crystal  space group  system  theory  result
tetragonal Ba₄AsNTe  I4mm  -  HSE06  theoretical band gap 1.0 eV
monoclinic Rb₃CrN₃  C2/m  -  r2SCAN  density 4.05 g/cm³; energy above competing phases -5 meV/atom; cohesive energy 3.24 eV/atom
NaVMoO6  Cm  -  r2SCAN, of the electrons alone, at long wavelengths  refractive index 1.987; birefringence 0.366
hexagonal SrAl₂As₂  P6₃/mmc  temperature: 300, grain: 50  Boltzmann equation in r2SCAN+rVV10  mean lattice thermal conductivity at 300 K by the Boltzmann equation in r2SCAN 10.91 W/(m K); lattice thermal conductivity in its worst direction at 300 K by the Boltzmann equation in r2SCAN 7.89 W/(m K); ratio of the best direction's lattice thermal conductivity to the worst's at 300 K by the Boltzmann equation in r2SCAN 1.57; mean width of the phonons, as a share of their frequency, at 300 K by the Boltzmann equation in r2SCAN 0.7 %; share of the lattice thermal conductivity that is tunnelling between modes at 300 K by the Boltzmann equation in r2SCAN 1 %; lattice thermal conductivity in r2SCAN with dispersion forces at 300 K in grains of 50 nm 5.3 W/(m K)